Calculated properties

Formula & Case & Functional & Remark & Result \\
\hline
MgO:Ba (rock salt, 1 Ba_Mg in 16 f.u.) & stress-free, space group Im-3m, pseudocubic axes a ≤ b ≤ c, single domain at 0 K and fixed strain & r2SCAN+rVV10 with PBEsol's Born charges and ε∞ & this method missed its lab check; r2SCAN+rVV10 misses the rise in permittivity seen in real (Be,Mg)O films & mean static dielectric constant ε_0 21.2; ε_s along a 21.2; static relative permittivity along the b axis 21.2; zero-frequency relative permittivity for E ∥ c 21.2 \\
monoclinic HfO2, space group P21/c, doped with magnesium (3.12% of cation sites) and containing 1.56% compensating oxygen vacancies & ε_xx = ε_yy = +3% referred to the polar phase's (001) plane, this phase's own lowest-energy orientation, one SQS realization, Hf31MgO63 & DFT (r2SCAN) & not checked against measurements & one third of the trace of the static dielectric tensor at fixed strain 17.9; ε_r,⊥ (static, clamped), long axis and twofold axis in the film's plane 19.5; mean optical dielectric constant 4.47; lowest principal static κ at fixed strain 15.4; middle eigenvalue of the static dielectric tensor at fixed strain 18.7; ε_max^S (static, largest principal value) 19.7 \\
monoclinic Hf0.5Zr0.5O2, space group P21/c, doped with lanthanum (6.25% of cation sites) and containing 1.56% compensating oxygen vacancies & ε_xx = ε_yy = 0% referred to the polar phase's (111) plane, this phase's own lowest-energy orientation, one SQS realization, Hf15Zr15La2O63 & DFT (PBEsol) & not checked against measurements & one third of the trace of the static dielectric tensor at fixed strain 21.5; static κ normal to the film at fixed strain, with the long axis about 55° and the 2-fold axis about 55° off the film normal and the normal in the obtuse angle 23.1; mean optical dielectric constant 5.33; lowest principal static κ at fixed strain 19.3; middle eigenvalue of the static dielectric tensor at fixed strain 21.4; ε_max^S (static, largest principal value) 23.7 \\
vacancy-compensated Ca-doped Pca2₁ HfO2, Ca on 6.25% of cation sites and vacancies on 3.12% of O sites & (111) film, +2% epitaxial strain, one Hf30Ca2O62 SQS supercell & r2SCAN+rVV10 & not checked against measurements & one third of the trace of the static dielectric tensor at fixed strain 23.7; out-of-plane static relative permittivity of the film, strain-clamped 23.4; mean optical dielectric constant 4.60; static dielectric constant along the long a axis at fixed strain 20.5; ε_b at fixed strain (static) 24.4; ε_33^S (static, polar axis c) 26.2 \\
Ge-substituted ZrO2 with the tetragonal P42/nmc structure and an Ge cation fraction of 6.25% & ε_xx = ε_yy = -2% referred to the polar phase's (001) plane, this phase's own lowest-energy orientation, one SQS realization, Zr30Ge2O64 & DFT-LDA & the same calculation in r2SCAN+rVV10 missed its lab check & one third of the trace of the static dielectric tensor at fixed strain 31.8; clamped static out-of-plane κ for a fourfold axis lying in the film plane 35.7; lowest principal static κ at fixed strain 22.4; middle eigenvalue of the static dielectric tensor at fixed strain 35.7; ε_max^S (static, largest principal value) 37.2 \\
anatase-phase TiO2 with 2 Al substituted for Ti and 1 O atom removed in a cell of 8 formula units & most stable configuration found, cell and ions fully relaxed, P-1 symmetry, ideal anatase axes (a ≤ b), single-domain response at fixed strain, T = 0 K & DFT-LDA & the same calculation in r2SCAN+rVV10 missed its lab check; the anatase cell is partly reconstructed; a lower form of the anatase cell exists; its symmetry isn't settled & mean static dielectric constant ε_0 18.7; ε_s along a 16.8; static relative permittivity along the b axis 20.7; zero-frequency relative permittivity for E ∥ c 18.5 \\
vacancy-compensated Sm-doped Pca2₁ HfO2, Sm on 18.8% of cation sites and vacancies on 4.69% of O sites & zero external stress, random alloy modelled by one Hf26Sm6O61 SQS & hybrid DFT (HSE06) & the polar phase is strongly distorted & one third of the trace of the static dielectric tensor at fixed strain 24.4; static dielectric constant along the long a axis at fixed strain 20.8; ε_b at fixed strain (static) 23.8; ε_33^S (static, polar axis c) 28.5 \\
rutile cell of 8 TiO2 formula units in which germanium replaces 7 of the titanium atoms & one quasi-random cell, stress-free, space group Immm, the ideal rutile cell's axes a ≤ b, single domain at 0 K and fixed strain & DFT (PBEsol) & the same calculation in r2SCAN+rVV10 missed its lab check; undoped rutile TiO2 comes out much too soft & mean static dielectric constant ε_0 19.7; ε_s along a 22.3; static relative permittivity along the b axis 22.3; zero-frequency relative permittivity for E ∥ c 14.6 \\
rutile TiO2 with 2 Al for Ti and 1 O vacancy in 16 formula units & lowest arrangement found, (001) film at +1% biaxial strain, space group Cm, the ideal rutile cell's axes a ≤ b, single domain at 0 K and fixed strain & r2SCAN+rVV10 with PBEsol's Born charges and ε∞ & this method missed its lab check; the rutile cell can't hold a distortion that may lower it; a very soft mode makes the permittivity uncertain normal to the film; functionals disagree over twofold along one direction; functionals disagree on whether it's polar; the cell is polar, so this may be a frozen ferroelectric's response; undoped rutile TiO2 comes out much too soft & mean static dielectric constant ε_0 355; out-of-plane static dielectric constant 780; ε_s along a 144; static relative permittivity along the b axis 144; zero-frequency relative permittivity for E ∥ c 780 \\
polar orthorhombic (Pca21) HfO2 with Ti on 6.25% of the cation sites & zero external stress, random alloy modelled by one Hf30Ti2O64 SQS & DFT-LDA & - & one third of the trace of the static dielectric tensor at fixed strain 22.8; static dielectric constant along the long a axis at fixed strain 20.5; ε_b at fixed strain (static) 25.6; ε_33^S (static, polar axis c) 22.4 \\
Si-doped polar orthorhombic (Pca2_1) HfO2 with Si on 6.25% of the cation sites and uncompensated vacancies on 3.12% of the O sites & zero external stress, random alloy modelled by one Hf30Si2O62 SQS & hybrid DFT (HSE06) & not checked against measurements & one third of the trace of the static dielectric tensor at fixed strain 21.6; mean optical dielectric constant 4.62; static dielectric constant along the long a axis at fixed strain 18.5; ε_b at fixed strain (static) 23.4; ε_33^S (static, polar axis c) 22.9 \\
monoclinic (P21/c) Hf0.75Zr0.25O2 with uncompensated vacancies on 4.69% of the O sites & stress-free, one quasi-random Hf24Zr8O61 cell & r2SCAN+rVV10 & not checked against measurements & one third of the trace of the static dielectric tensor at fixed strain 18.2; mean optical dielectric constant 5.32; lowest principal static κ at fixed strain 14.9; middle eigenvalue of the static dielectric tensor at fixed strain 19.0; ε_max^S (static, largest principal value) 20.8 \\
HfO2:Ce (12.5 cat%) in the monoclinic P21/c phase & zero external stress, random alloy modelled by one Hf28Ce4O64 SQS & DFT (PBEsol) & - & one third of the trace of the static dielectric tensor at fixed strain 20.1; lowest principal static κ at fixed strain 17.1; middle eigenvalue of the static dielectric tensor at fixed strain 20.5; ε_max^S (static, largest principal value) 22.7 \\
rock-salt MgO with 8 Sr for Mg in 16 formula units & one quasi-random cell, stress-free, space group P1, pseudocubic axes a ≤ b ≤ c, single domain at 0 K and fixed strain & DFT (PBEsol) & the same calculation in r2SCAN+rVV10 missed its lab check; r2SCAN+rVV10 misses the rise in permittivity seen in real (Be,Mg)O films & mean static dielectric constant ε_0 14.8; ε_s along a 14.3; static relative permittivity along the b axis 15.9; zero-frequency relative permittivity for E ∥ c 14.2 \\
monoclinic (P21/c) Hf0.5Zr0.5O2 with Ge on 6.25% of the cation sites & clamped to the polar phase's (001) plane at -2% biaxial strain, in its own lowest orientation, one quasi-random Hf15Zr15Ge2O64 cell & r2SCAN+rVV10 & not checked against measurements & one third of the trace of the static dielectric tensor at fixed strain 18.0; out-of-plane static permittivity at fixed strain, long axis along the film normal and twofold axis in plane 15.4; mean optical dielectric constant 4.74; lowest principal static κ at fixed strain 15.1; middle eigenvalue of the static dielectric tensor at fixed strain 19.2; ε_max^S (static, largest principal value) 19.8 \\
t-ZrO2:Ce (P42/nmc, Ce/total cations = 12.5%, dopants grouped on neighboring cation sites) & Zr28Ce4O64 supercell, zero stress & r2SCAN+rVV10 & this method missed its lab check & one third of the trace of the static dielectric tensor at fixed strain 49.4; lowest principal static κ at fixed strain 20.0; middle eigenvalue of the static dielectric tensor at fixed strain 63.4; ε_max^S (static, largest principal value) 64.7 \\
vacancy-compensated Ca-doped Pca2₁ HfO2, Ca on 3.12% of cation sites and vacancies on 1.56% of O sites & (001) film, -2% epitaxial strain, one Hf31CaO63 SQS supercell & DFT (PBEsol) & not checked against measurements & one third of the trace of the static dielectric tensor at fixed strain 20.7; out-of-plane static relative permittivity of the film, strain-clamped 21.9; mean optical dielectric constant 5.08; static dielectric constant along the long a axis at fixed strain 18.5; ε_b at fixed strain (static) 21.7; ε_33^S (static, polar axis c) 21.9 \\
tetragonal (P42/nmc) ZrO2 with Al on 12.5% of the cation sites and compensating vacancies on 3.12% of the O sites, with the dopants filling adjacent cation planes in turn, normal to the polar phase's a axis & Zr28Al4O62 supercell, zero stress & DFT (PBEsol) & the same calculation in r2SCAN+rVV10 missed its lab check & one third of the trace of the static dielectric tensor at fixed strain 36.5; lowest principal static κ at fixed strain 19.9; middle eigenvalue of the static dielectric tensor at fixed strain 40.7; ε_max^S (static, largest principal value) 48.8 \\
orthorhombic Pca2_1 HfO2:Zr with Zr on 50% of cation sites and the dopants put into adjacent cation planes in turn, the planes normal to the polar phase's c axis & Hf16Zr16O64 supercell, zero stress & hybrid DFT (HSE06) & - & one third of the trace of the static dielectric tensor at fixed strain 22.6; static dielectric constant along the long a axis at fixed strain 19.7; ε_b at fixed strain (static) 24.6; ε_33^S (static, polar axis c) 23.6 \\
t-ZrO2:Gd (P42/nmc) with 12.5% Gd on the cation sublattice and 3.12% charge-compensating V_O on the O sublattice & ε_xx = ε_yy = 0% referred to the polar phase's (001) plane, this phase's own lowest-energy orientation, one SQS realization, Zr28Gd4O62 & DFT (r2SCAN) & the same calculation in r2SCAN+rVV10 missed its lab check; the tetragonal cell is distorted, and is tetragonal only on average & one third of the trace of the static dielectric tensor at fixed strain 33.9; clamped static out-of-plane κ for a fourfold axis lying in the film plane 36.9; lowest principal static κ at fixed strain 23.9; middle eigenvalue of the static dielectric tensor at fixed strain 36.8; ε_max^S (static, largest principal value) 40.9 \\
polar orthorhombic (Pca21) Hf0.5Zr0.5O2 with Ga on 18.8% of the cation sites and compensating vacancies on 4.69% of the O sites & stress-free, one quasi-random Hf13Zr13Ga6O61 cell & hybrid DFT (HSE06) & - & one third of the trace of the static dielectric tensor at fixed strain 23.3; static dielectric constant along the long a axis at fixed strain 20.9; ε_b at fixed strain (static) 23.8; ε_33^S (static, polar axis c) 25.1 \\
Hf0.5Zr0.5O2 in the polar orthorhombic Pca2_1 structure with Y replacing 6.25% of the cations and O vacancies on 1.56% (compensating) and 1.56% (uncompensated) of the O sites & zero external stress, random alloy modelled by one Hf15Zr15Y2O62 SQS & DFT (r2SCAN) & not checked against measurements & one third of the trace of the static dielectric tensor at fixed strain 23.9; mean optical dielectric constant 5.02; static dielectric constant along the long a axis at fixed strain 20.6; ε_b at fixed strain (static) 25.1; ε_33^S (static, polar axis c) 25.9 \\
polar orthorhombic (Pca21) ZrO2 with Cr on 6.25% of the cation sites and compensating vacancies on 1.56% of the O sites & stress-free, one quasi-random Zr30Cr2O63 cell & r2SCAN+rVV10 & - & one third of the trace of the static dielectric tensor at fixed strain 24.4; static dielectric constant along the long a axis at fixed strain 20.8; ε_b at fixed strain (static) 25.7; ε_33^S (static, polar axis c) 26.7 \\
rutile TiO2 with 1 Zr for Ti in 8 formula units & (101) film clamped to the lattice of MoO2, space group P1, the ideal rutile cell's axes, single domain at 0 K and fixed strain & r2SCAN+rVV10 with PBEsol's Born charges and ε∞ & this method missed its lab check; for one orientation of the dopants; the cell is polar, so this may be a frozen ferroelectric's response; undoped rutile TiO2 comes out much too soft & mean static dielectric constant ε_0 151; out-of-plane static dielectric constant 140; ε_s along a 120; static relative permittivity along the b axis 150; zero-frequency relative permittivity for E ∥ c 183 \\
tetragonal (P42/nmc) Hf0.5Zr0.5O2 with Y on 3.12% of the cation sites, Ga on 3.12% of the cation sites and compensating vacancies on 1.56% of the O sites & stress-free, one quasi-random Hf15Zr15YGaO63 cell & r2SCAN+rVV10 & this method missed its lab check; the tetragonal cell is distorted, and is tetragonal only on average; linear only in small fields & one third of the trace of the static dielectric tensor at fixed strain 41.9; lowest principal static κ at fixed strain 19.2; middle eigenvalue of the static dielectric tensor at fixed strain 46.0; ε_max^S (static, largest principal value) 60.6 \\
Pca2₁ HfO2 & (111) growth plane, -1% biaxial strain & r2SCAN+rVV10 & not checked against measurements & one third of the trace of the static dielectric tensor at fixed strain 20.3; out-of-plane static relative permittivity of the film, strain-clamped 21.1; mean optical dielectric constant 4.74; static dielectric constant along the long a axis at fixed strain 18.2; ε_b at fixed strain (static) 22.0; ε_33^S (static, polar axis c) 20.7 \\
monoclinic ZrO2, space group P21/c, doped with strontium (3.12% of cation sites) and containing 1.56% compensating oxygen vacancies & ε_xx = ε_yy = +3% referred to the polar phase's (001) plane, this phase's own lowest-energy orientation, one SQS realization, Zr31SrO63 & DFT-LDA & not checked against measurements & one third of the trace of the static dielectric tensor at fixed strain 19.8; ε_r,⊥ (static, clamped), long axis and twofold axis in the film's plane 21.7; mean optical dielectric constant 5.20; lowest principal static κ at fixed strain 16.9; middle eigenvalue of the static dielectric tensor at fixed strain 20.7; ε_max^S (static, largest principal value) 21.8 \\
rutile-based superlattice of TiO2 and ZrO2 layered parallel to the (001) plane & period of 2 + 2 cation planes, zero-stress cell, I-4 symmetry, axes of the ideal rutile cell with a ≤ b, single domain, constant strain, T = 0 K & DFT-LDA & the same calculation in r2SCAN+rVV10 missed its lab check; undoped rutile TiO2 comes out much too soft & mean static dielectric constant ε_0 85.2; static k value (out of plane) 58.9; ε_s along a 98.4; static relative permittivity along the b axis 98.4; zero-frequency relative permittivity for E ∥ c 58.9 \\
rutile cell of 8 TiO2 formula units in which 1 Al and 1 Ta occupy Ti sites & most stable configuration found, pseudomorphic (110) film on RuO2, Cm symmetry, parent rutile axes a ≤ b, monodomain, 0 K, fixed strain & r2SCAN+rVV10 with PBEsol's Born charges and ε∞ & this method missed its lab check; for one orientation of the dopants; the cell is polar, so this may be a frozen ferroelectric's response; undoped rutile TiO2 comes out much too soft & mean static dielectric constant ε_0 112; out-of-plane static dielectric constant 95.8; ε_s along a 93.2; static relative permittivity along the b axis 93.2; zero-frequency relative permittivity for E ∥ c 149 \\
vacancy-compensated Ba-doped Pca2₁ Hf0.5Zr0.5O2, Ba on 3.12% of cation sites and vacancies on 1.56% of O sites & (001) film, 0% epitaxial strain, one Zr16Hf15BaO63 SQS supercell & DFT (PBEsol) & not checked against measurements & one third of the trace of the static dielectric tensor at fixed strain 24.6; out-of-plane static relative permittivity of the film, strain-clamped 25.8; mean optical dielectric constant 5.31; static dielectric constant along the long a axis at fixed strain 21.8; ε_b at fixed strain (static) 26.3; ε_33^S (static, polar axis c) 25.8 \\
monoclinic (P21/c) ZrO2 with Y on 6.25% of the cation sites, Ce on 3.12% of the cation sites and compensating vacancies on 1.56% of the O sites & stress-free, one quasi-random Zr29Y2CeO63 cell & DFT (r2SCAN) & - & one third of the trace of the static dielectric tensor at fixed strain 20.6; lowest principal static κ at fixed strain 17.5; middle eigenvalue of the static dielectric tensor at fixed strain 21.5; ε_max^S (static, largest principal value) 22.9 \\
polar orthorhombic (Pca21) ZrO2 with Ti on 12.5% of the cation sites & stress-free, one quasi-random Zr28Ti4O64 cell & r2SCAN+rVV10 & - & one third of the trace of the static dielectric tensor at fixed strain 31.0; static dielectric constant along the long a axis at fixed strain 23.9; ε_b at fixed strain (static) 33.2; ε_33^S (static, polar axis c) 35.8 \\